Calculations on the reaction N-H* + HfBr4 → N-HfBr3* + HBr (first ligand exchange) on β-Si3N4(0001) with 6.0 NH2 and 6.0 NH per nm² (1.50 nm² cell) with RPBE//r²SCAN+rVV10 (remark: r2SCAN+rVV10 missed its lab check on barriers; a lower path may exist) yield an ETS relative to separated reactants of 1.04 eV and a reverse activation energy from an intermediate of 0.46 eV.
With rev-vdW-DF2//r²SCAN+rVV10, we obtain for the reaction F(g) → F(surface) on initially bare Ir(111), after adsorbing 11.8 F per nm² (0.76 nm² cell) (remark: r2SCAN+rVV10 missed its lab check) an average ΔE of reaction over the coverage range from zero to the present coverage of -3.58 eV.
Calculations on gaseous BMe2(PH3)⁺ (singlet, cation of: dimethyl(phosphine)boron) with ωB97X-D3(BJ) yield a zero-point energy correction of 2.848 eV.
With transition-state theory on rev-vdW-DF2//r²SCAN+rVV10 (no better than guessing on published processes), we obtain for the initial uptake of HfCl4 after the inhibitor bis(dimethylamino)dimethylsilane (100 Pa; a layer with a one-molecule gap in each cell wherever it stays) on bare Cu(111) versus amorphous HfO2 with 6.7 OH per nm² (precursor at 10 Pa) (remark: this method missed its lab check on sticking probabilities; first steps on ideal surfaces, not a film's selectivity; one patch of a glass that a learned potential made; the limits are for a further step that takes 1 s or no time; this approach missed its lab check on selectivity; uptake on HfO2 may be too high) a lower limit of log10 of the uptake-rate ratio Cu(111)/HfO2 at 150 °C of -8.8, a lower limit of log10 of the uptake-rate ratio Cu(111)/HfO2 at 250 °C of -10.2, a lower limit of log10 of the uptake-rate ratio Cu(111)/HfO2 at 350 °C of -11.1, an upper bound for the uptake rate on Cu(111) relative to that on HfO2, as log10, at 150 °C of 0.0, an upper bound for the uptake rate on Cu(111) relative to that on HfO2, as log10, at 250 °C of 0.0 and an upper bound for the uptake rate on Cu(111) relative to that on HfO2, as log10, at 350 °C of -0.1.
With RPBE//r²SCAN+rVV10, we obtain for an inhibitor layer of trimethoxy(propyl)silane (bound by Si(nPr)(OMe)3 → SiC5H13O2* + CH2O* + ½ H2) on clean (110) facet of W (1.48 nm² cell) (remark: r2SCAN+rVV10 missed its lab check on layers' densities and losses; its electronic state is in doubt) an incremental reaction energy per molecule from 1.3 to 2 molecules per nm² of 2.10 eV and an incremental reaction energy per molecule from 2 to 2.7 molecules per nm² of 4.05 eV.
With LDA, we obtain for halite-structured GaN with a cation-site Be occupancy of 2.08% and an anion-site O occupancy of 2.08% (stress-free, one quasi-random Ga47BeN47O cell) (remark: not checked against measurements) a unit-cell dimension a of 4.180 angstrom.
With RPBE on rescaled PBEsol geometries, we obtain for a freestanding (111) thin film (t = 1.22 nm) of cobalt aluminide [Pm-3m, cubic] (15 atomic layers, both faces Al-terminated, 300 K, current along [1-21]) (remark: not checked against measurements) a width-normalised Sharvin conductance GSh/W of 8.11 G₀/nm, a G_ballistic/A of 0.505 ×10¹⁵ S/m², an area-normalized ballistic conductance relative to bulk of 1.18 and a ratio of electrical conductivity to that of the bulk for a common constant relaxation time of 0.969.
Calculations on an Al-for-Si substitution complexed with the C self-interstitial in 4H-silicon carbide [P6_3mc, hexagonal] (4H polytype, charge 0, spin 1/2, on the quasi-cubic site of Si, about Cs symmetry, nucleus: C with 4 Si at 1.88 to 1.91 Å, 2.72 Å from the atom with the most spin, mean of 2 alike) with HSE06 yield a ¹³C Fermi contact term a of 44.0 MHz, a ¹³C anisotropic hyperfine parameter b (A∥ = a + 2b) of 4.02 MHz, a Voronoi atomic spin population ρ of 0.042 electrons, a spin-up minus spin-down s occupation in the atom's PAW sphere of 0.006 electrons and a p-orbital spin population in the atom's PAW sphere of 0.021 electrons.
Calculations on an interstitial H atom in monoclinic zirconium dioxide (charge +1) with r²SCAN yield a minimum hydrogen–zirconium separation r_min of 2.38 angstrom, a spring constant for stretching between hydrogen and the closest zirconium atom of 2.5 eV/Å², a d(H–O) for the 4th nearest O atom of 2.51 angstrom and a k_stretch(H–O) for the 4th nearest O of -0.6 eV/Å².
With HSE06 on r²SCAN geometries, we obtain for a Ga atom (neighbours O at 1.78, 1.81 and 1.87 Å; nearest metal Ga at 2.90 Å; 1.55 Å from the defect) at an O vacancy (charge +1; the missing O was bonded to 1 In and 2 Ga; nearest metals Ga at 1.5 Å, Ga at 1.8 Å, In at 2.2 Å, Ga at 3.4 Å and In at 3.4 Å) in amorphous indium gallium zinc oxide with an atomic ratio of In:Ga:Zn = 1:4:1 (remark: not checked against measurements; a learned potential made the glass; this method's Ga and In couplings were 30 to 70% too small in two measured radicals; the isotropic part lacks core polarization; this form is never the stable one in HSE06) an a_iso for ⁶⁹Ga of 787 MHz, a ⁶⁹Ga hyperfine tensor eigenvalue closest to zero of 728 MHz, an intermediate-magnitude principal value of the ⁶⁹Ga hyperfine tensor of 735 MHz and a ⁶⁹Ga hyperfine tensor eigenvalue of greatest magnitude of 896 MHz.
Calculations on the gas-phase reaction Ga(CF3)Cl2 → Ga(CF3)Cl + Cl with ωB97M-V//PBE0-D3(BJ) in PySCF (remark: not checked against measurements) yield a DH_298 (bond dissociation enthalpy) of 416.2 kJ mol⁻¹.
Calculations on a Ga atom (bonded to 4 O; 2.15 Å from the defect) at an O vacancy (charge +2; the missing O was bonded to 1 Ga and 2 Zn; nearest metals Zn at 1.9 Å, Ga at 2.1 Å, Zn at 2.6 Å, Zn at 2.8 Å and Zn at 3.3 Å) in glassy InGaZnO4 with r²SCAN (remark: not checked against measurements; a learned potential made the glass; without the cell's charged background, about 0.2 eV higher per unit of positive charge; with the core hole its sign may differ) yield an initial-state gallium 1s core-electron binding energy minus its mean value in the film without defects of 0.52 eV and a Ga 1s binding energy shift without final-state effects, relative to the same atom in the absence of the defect of 0.66 eV.
Calculations on the gas-phase dissociation AlHEt → AlH + C2H5 with r²SCAN-D4//ωB97X-D3(BJ) (remark: not checked against measurements) yield a BDE(0 K) of 1.83 eV.
Calculations on one triplet O2 molecule in amorphous HfSiO4 (at one cell's lowest site, centred 2.92 Å from the nearest atom of the undisturbed glass, closest contact O to O 2.89 Å) with rev-vdW-DF2 on r²SCAN+rVV10 geometries (remark: not checked against measurements; a learned potential made the glass; the search can miss sites where the gas takes an electron or reacts) yield an incorporation energy relative to the isolated gas species (negative if bound) of -0.26 eV.
Calculations on a P4mm PbZr0.5Ti0.5O3(001) slab between two RuO2-terminated SrRuO3(001) electrodes held at the same potential (17 cation planes thick, ending in PbO, ordered alloy, cubic perovskite SrRuO3 strained to fit the film, abrupt single-domain model, at the interface that the polarization points away from) with r²SCAN+rVV10 (remark: not checked against measurements) yield an O(film)–Ru(electrode) contacts per unit interface area of 6.3 per nm², a minimum O(film)–Ru(electrode) interatomic distance d_min of 1.84 angstrom and an average O(film)–Ru(electrode) contact distance of 1.87 angstrom.
With transition-state theory on ωB97M-V//PBE0-D3(BJ) with Lindemann falloff, we obtain for the gas-phase reaction Si2H6 → SiH3SiH + H2 (remark: this method missed its lab check on main-group rates; the saddle lies below the separated products) a log₁₀ of the unimolecular rate constant k_uni (s⁻¹) at 300 °C in 100 Pa of N2 of -5.0.